Calculated properties

## C (carbon) (Fd-3m), Sn_C–O_C complex, ground-state configuration in each charge state
HSE results
lowest principal elastic dipole moment at charge -1 and E_F = E_v (positive sign: defect expands the lattice): 22.1 eV
middle principal elastic dipole moment at charge -1, Fermi level at VBM (sign convention: positive expands the crystal): 62.2 eV
largest eigenvalue of the defect force-dipole tensor at charge -1, with the Fermi level at the valence band edge (positive when the defect expands the lattice): 84.0 eV

## wurtzite ZnO doped with 8.33% Cd on the cation sites, (0001) layer biaxially strained by +2%, one Zn44Cd4O48 quasirandom cell, no configurational averaging
r2SCAN+rVV10 results
remark: not checked against measurements
thickness-extensional coupling factor squared, k_t²: 15.5 %

## Si DB (N_3 back-bonds) with added S, Si3N4 on polar GaN, near-interface, interface 2, GaN (000-1) (N face)/amorphous Si3N4, d = 1.0 Å into the Si3N4
HSE results
remark: one site in one model
total spin moment in charge state 0: 1 Bohr magnetons
nearest-neighbor distance of the S atom, to Si, charge state 0: 2.089 angstrom
net atomic charge on the S atom from IAO population analysis, charge state 0: -0.26 e
Hirshfeld spin moment of the S atom carrying the most spin, charge state 0: 0.55 Bohr magnetons

## alpha-quartz silicon(IV) oxide (P3221), Zr_Si–C_Si complex, -1 charge state, S = 1/2, symmetry close to C1
r2SCAN on HSE06 geometries results
remark: a lower, rearranged state exists
spin population summed over all C atoms: 0.65 electrons
spin population summed over all O atoms: 0.31 electrons
spin population summed over all Si atoms: 0.01 electrons
spin population summed over all Zr atoms: 0.04 electrons

## initially clean Cu(110) with 2.8 N atoms added per nm², recoil ejection of N from the surface, single trajectory, N bonded to 4 Cu atoms of the slab and 0.02 Å lower than the highest atom, given 5.247 eV of kinetic energy along the outward normal, 0.72 nm² supercell, T = 0 K
r2SCAN molecular dynamics results
height gained by the nitrogen atom after 110.26 fs: 3.52 angstrom

## α-Al2O3 (R-3c), interstitial Ti
DD-RSH-CAM results
remark: a lower state may be missing; less sure for a partly filled d or f shell; the host's gap may be too wide; this method missed its lab check
(2−/0) level relative to the valence band maximum: 9.09 eV
(2−/0) level's depth below the conduction band minimum: 0.90 eV

## an O vacancy in amorphous In-Ti oxide (In:Ti = 5:1), mean over 4 sites with 4 In around the O site, Fermi level at the conduction band minimum, against ½O2
HSE results
remark: a learned potential made the glass; not checked against measurements; single trapped electrons weren't searched, and may be lower in hybrids; some of its traps are shallow in r2SCAN, and may ionise in a larger cell
formation energy of the defect in the 0 charge state: 3.10 eV

## bare hexagonal La2O3(0001), C atom (bonded to 3 H and O) of intact adsorbed MeOH, coverage 0.83 per nm²
r2SCAN ΔSCF on r2SCAN+rVV10 geometries results
remark: not checked against measurements; at best metastable, as a reacted form is lower
initial-state part of the C 1s shift (relative to C bonded to 3 H and O in gaseous MeOH): 0.06 eV

## an O vacancy near the interface of HfO2 on Ga-terminated GaAs(001), 2.3 Å into the amorphous HfO2 from interface 2, the lower cation-terminated (001) face of GaAs against HfO2, at a site bonded to 3 Hf, Fermi level at the VBM of GaAs, against O2 molecules
r²SCAN results
remark: one site in one model; not checked against measurements
formation energy, charge state 0: 6.98 eV

## added bromine atom in amorphous W2N, mean across supercells, equilibrium occupancy θ = 0.5 at the most stable site, ideal Br2 gas
RPBE on rescaled r2SCAN geometries results
remark: not checked against measurements; the glass itself settled at a site, which makes this unsure; a most stable site has a host atom moved to another place, and a lower one may have been missed; a site's energy may be too low, if the glass itself settled; a learned potential made the glass
common logarithm of the gas pressure p (bar) at 25 °C: 58.0
common logarithm of the gas pressure p (bar) at 100 °C: 48.2
common logarithm of the gas pressure p (bar) at 400 °C: 30.8

## Mo3Si (trimolybdenum silicide) (Pm-3n), vacancy-mediated migration of gold, Mo-site species + V_Mo pair, chemical-potential range cut off by elemental precipitation or spontaneous vacancies, stability against other compounds not imposed
optB86b-vdW on r2SCAN geometries results
remark: the same calculation in r2SCAN missed its lab check; an upper bound; diffusion in real samples may be far faster
diffusion activation energy at the equilibrium vacancy concentration under Mo-rich conditions: 3.62 eV
diffusion activation energy at the equilibrium vacancy concentration under Si-rich conditions: 3.21 eV

## clean rutile TiO2 (110) surface, ordered monolayer of the phosphonic acid C6H6F9O3P (R-PO(OH)2 → RPO3H* + H*, R = 1H,1H,2H,2H-perfluorohexyl, H* on a surface anion), molecules packed at 2.09 per nm², 2 to a cell
optB88-vdW on rev-vdW-DF2 geometries results
remark: this kind of calculation missed its lab check; sensitive to the slab's thickness; such changes were mostly too negative
ΔWF upon coating (vacuum-level offset, band bending not included): 0.01 eV

## the second transition state in the aqueous cleavage of the Si-N bond of SiF2-NH in the ring SiF2NH(SiH2NH)3 (a cluster model of silicon nitride) by HF with H3O⁺, 3 further explicit waters, etchant at 1 mol/L, its parts already together, associative path; at this point: H transfer
ωB97M-V/SMD//B3LYP-D4 results
WBI of the Si–N bond to the leaving group: 0.63
IAO atomic charge at the Si centre: 1.93 e
net atomic charge of the leaving N from IAO population analysis: -1.10 e

## a single Pd adatom at a close-packed step of Mo(110)
GGA-PBEsol results
E(step foot) − E(terrace): -0.424 eV

## 4H-SiC (P63mc), B on Si's site next to O on C's site, 4H polytype, charge +1, Cs symmetry, local vibrational mode: the highest of 2, mostly of atoms other than the defect's B and O, in a phonon gap
r²SCAN results
kinetic energy fraction of the mode localized on a C neighbor at 1.64 Å from the defect B: 0.28
kinetic energy fraction of the mode localized on a C neighbor at 1.63 Å from the defect B: 0.26
fractional contribution of a nearby carbon atom to the kinetic energy of the mode (greater of 2 such contributions): 0.07
mode kinetic energy fraction on the smaller contributor of 2 nearby C atoms: 0.07
fractional contribution of the defect's boron atom to the kinetic energy of the mode: 0.03

## a-In-Ga-O (cation ratio In:Ga = 1:2), Ga atom (bonded to 4 O at 1.79 to 1.93 Å), quenched, defect-free, sample ID 6
HSE06 on r2SCAN geometries results
remark: such values missed their lab check; a learned potential made the glass
⁷¹Ga QCC (C_Q): 25.3 MHz

## monoclinic HfO2 (P21/c), Ba on Hf's site next to Ta on Hf's site, net spin 1 μB at charge 0 and 0 μB at charge -1, in a metastable form at charge -1
r²SCAN results
remark: one charge is never the lowest (negative U)
generalized coordinate change ΔQ, charge states 0/-1: 4.78 amu^½ Å
largest atomic displacement between the 0 and -1 charge states: 0.27 angstrom

## Pt (platinum) (Fm-3m), Hf on Pt's site at the top of the slip by 1/6[11-2] on (111)
RPBE on r2SCAN geometries results
remark: not checked against measurements
segregation energy at the site closest to the fault plane (negative = bound): -0.098 eV
ΔE_seg (most favorable site near the fault, negative = segregation favored): -0.122 eV

## Ag (metallic silver) (Fm-3m), Hf on Ag's site at the coherent twin boundary on (111), ΔE = E(site) − E(bulk site)
PBEsol on rescaled r2SCAN geometries (VASP) results
remark: not checked against measurements
site energy ΔE in a hexagonal (ABA) stacking environment, 0.0 Å from the central plane of the planar defect: 0.031 eV
segregation energy in a cubic-stacked layer 2.4 Å from the fault centre: -0.003 eV

## F-43m GaP host with carbon incorporated at 3.12% of the phosphorus lattice positions (7.7×10²⁰ cm⁻³), periodic dopants in charge state q = 0, undoped lattice parameters from r2SCAN, w/o SOC
HSE06 on r2SCAN geometries results
remark: not checked against measurements
Fermi level position below the valence band maximum of the undoped host at the same hole concentration with a jellium background: 0.223 eV

## clean MgO(100), ordered monolayer of the thiol C6H6S (R-SH → RS* + H*, R = phenyl, H* on a surface anion), molecules packed at 3.25 per nm², 2 to a cell
optB88-vdW on rev-vdW-DF2 geometries results
remark: not checked against measurements; protons moved, so the layer isn't quite the equation's product
reaction energy per molecule relative to the uncoated surface and gas-phase molecules (negative = favorable): -1.04 eV

## cubic Sc2O3 (Ia-3), Ru on Sc's site, on the 8a site with 6 O neighbours at a mean 2.12 Å
r2SCAN with HSE06 band edges results
remark: a charge may not be stable; a further charge may be stable
lower end of the stable charge-state range: -4 e

## the reaction 1/2 ZrSi2(s) + SiH2I2(g) → 2 Si(s) + 1/2 ZrI4(g) + H2(g)
RPBE//rev-vdW-DF2 results
remark: this method missed its lab check, putting depositions too far uphill
electronic energy change of the reaction, ΔE: -0.36 eV
Δ_rG at 200 °C, p_i = 1 bar for every gas: -0.57 eV
Δ_rG at 300 °C, p_i = 1 bar for every gas: -0.61 eV
Δ_rG at 400 °C, p_i = 1 bar for every gas: -0.65 eV

## monoclinic zirconium(IV) oxide, Sr_Zr–Nb_Zr complex, charge -2, spin 1/2, about C1 symmetry, nucleus: O with 1 Nb at 1.94 Å, 1 Zr at 1.99 Å and 1 Sr at 2.29 Å, 1.94 Å from the atom with the most spin
r2SCAN on HSE06 geometries results
C_Q(¹⁷O): 2.45 MHz
atomic spin population (Voronoi partitioning): 0.005 electrons